First-principles data

* rhombohedral ordered ZnIn0.5Ga1.5O4 (R-3m, no. 166): DFT-r2SCAN (remark: doubtful: two programs disagree under PBEsol) birefringence (extraordinary less ordinary index) 0.034
* rhombohedral Ba2MgAlBO6 (R3m, no. 160): DFT-r2SCAN (remark: doubtful: two programs disagree under PBEsol) birefringence (extraordinary less ordinary index) -0.043
* B8 magnesium telluride, +0.5% biaxial strain in the (0001) plane: DFT-PBEsol (remark: doubtful: two programs disagree under PBEsol) birefringence (extraordinary less ordinary index) 0.027
* tetragonal SrMg2H6 (P4/mmm, no. 123): DFT-PBEsol (remark: doubtful: two programs disagree under PBEsol) birefringence (extraordinary less ordinary index) -0.120
* SnGe2O6 (P-31m): DFT-r2SCAN (remark: doubtful: two programs disagree under PBEsol) birefringence (extraordinary less ordinary index) -0.054
* rhombohedral calcium metastannate (CaSnO3) (R-3, no. 148): DFT-PBEsol (remark: doubtful: two programs disagree under PBEsol) birefringence (extraordinary less ordinary index) -0.097
* trigonal CaSnSeO6 (P312, no. 149): DFT-r2SCAN (remark: doubtful: two programs disagree under PBEsol) birefringence (extraordinary less ordinary index) -0.182
* LuAuO2 (P63/mmc): DFT-PBEsol (remark: doubtful: two programs disagree under PBEsol) birefringence (extraordinary less ordinary index) -0.192
* tetragonal Ba2MgS2Cl2 (I4/mmm, no. 139): DFT-r2SCAN (remark: doubtful: two programs disagree under PBEsol) birefringence (extraordinary less ordinary index) -0.058
* Al5P2AsN2 (I-4m2), at 6 GPa: DFT-PBEsol (remark: doubtful: two programs disagree under PBEsol) birefringence (extraordinary less ordinary index) 0.066
* KBiTi2O6 (P4mm): DFT-PBEsol (remark: doubtful: two programs disagree under PBEsol) birefringence (extraordinary less ordinary index) -0.094
* rhombohedral ordered Mg0.5Zn0.5O (R3m, no. 160), at 4 GPa: DFT-r2SCAN (remark: doubtful: two programs disagree under PBEsol) birefringence (extraordinary less ordinary index) -0.030
* cubic Cu8SeO3 (F-43m, no. 216): r2SCAN+D4 birefringence (extraordinary less ordinary index) 0.000
* HgZn3Se4 (P-43m), on the lattice of HgZn3S4: DFT (LDA) birefringence (extraordinary less ordinary index) 0.000, lowest optical phonon at the zone centre (negative if imaginary) -28.96 cm⁻¹
* Zr4Rh4BiSb3 (P-43m): DFT-PBEsol birefringence (extraordinary less ordinary index) 0.000
* rhombohedral SrPbCl4 (R-3m, no. 166), 1 + 1 superlattice: DFT-PBEsol birefringence (extraordinary less ordinary index) -0.016
* ZnGaPS (R3m): DFT-r2SCAN birefringence (extraordinary less ordinary index) -0.057
* tetragonal ordered Mg0.5Cd0.25Zn0.25Te (P-4m2, no. 115), at 3 GPa: DFT-PBEsol (remark: doubtful: two programs disagree under PBEsol) birefringence (extraordinary less ordinary index) -0.042